When Ru on 1L 1T-PtS2 (one adsorbed atom) is calculated with PBEsol (remark: the same calculation in r2SCAN+rVV10 missed its lab check on metal adatoms; the adatom is metastable, as it's lower once it enters or rearranges the surface; functionals disagree on its spin), the adsorption energy from the free atom (negative if bound) is -4.301 eV.

We ran r²SCAN+rVV10 on a single Ni adatom on monolayer h-BN under 3% of biaxial tension (remark: this method missed its lab check on metal adatoms) and found that its adsorption energy from the free atom (negative if bound) is -0.878 eV.

When a single Au adatom on 3% biaxially tensile-strained Cu(100) is calculated with RPBE (remark: the same calculation in r2SCAN+rVV10 missed its lab check on metal adatoms), the adsorption energy from the free atom (negative if bound) is -2.725 eV.

When a lone Co adatom on a double pseudomorphic Ni layer supported on Co(0001) is calculated with r²SCAN+rVV10 (remark: this method missed its lab check on metal adatoms; the added element's arrangement is assumed), the adsorption energy from the free atom (negative if bound) is -3.677 eV.

We ran r²SCAN+rVV10 on a single F adatom on bare CoSi2(111), ending in a Si-Co-Si trilayer (remark: not checked against measurements) and found that its adsorption energy from the free atom (negative if bound) is -4.886 eV.

We ran r²SCAN+rVV10 on a single Pd adatom on Au(100) (remark: this method missed its lab check on metal adatoms) and found that its adsorption energy from the free atom (negative if bound) is -3.825 eV.

When a single Cu adatom on monolayer 1T-ZrS2 is calculated with HSE06+D3(BJ)//r²SCAN+rVV10 (remark: the same calculation in r2SCAN+rVV10 missed its lab check on metal adatoms; the program warned about an electronic state; may depend on the cell and k-mesh), the adsorption energy from the free atom (negative if bound) is -2.757 eV.

We ran PBEsol on Mn_1 on clean InP(110) (remark: the same calculation in r2SCAN+rVV10 missed its lab check on metal adatoms; the adatom is metastable, as it's lower once it enters or rearranges the surface) and found that its adsorption energy from the free atom (negative if bound) is -2.792 eV.

We ran r²SCAN+rVV10 on a single H adatom on Pd(111) (remark: not checked against measurements; the slab's magnetism may be an artefact) and found that its adsorption energy from the free atom (negative if bound) is -3.018 eV.

When a single molybdenum adatom on platinum (111) subjected to 3% in-plane biaxial compression is calculated with r²SCAN+rVV10 (remark: this method missed its lab check on metal adatoms; the program warned about an electronic state; functionals disagree on its spin), the adsorption energy from the free atom (negative if bound) is -4.118 eV.

When a single Ge adatom on Fe(100) is calculated with r²SCAN+rVV10 (remark: not checked against measurements), the adsorption energy from the free atom (negative if bound) is -5.220 eV.

When Mg_1 on clean TiC(100) is calculated with RPBE (remark: the same calculation in r2SCAN+rVV10 missed its lab check on metal adatoms), the adsorption energy from the free atom (negative if bound) is -0.512 eV.

We ran PBEsol on a single Fe adatom on Ti(0001) (remark: the same calculation in r2SCAN+rVV10 missed its lab check on metal adatoms; the program warned about an electronic state; functionals disagree on its spin) and found that its adsorption energy from the free atom (negative if bound) is -5.258 eV.

When a lone Cu atom adsorbed on H-covered Ge(100)-2×1 (two H per dimer, one on each Ge atom) is calculated with r²SCAN+rVV10 (remark: this method missed its lab check on metal adatoms; the adatom is metastable, as it's lower once it enters or rearranges the surface), the adsorption energy from the free atom (negative if bound) is -2.014 eV.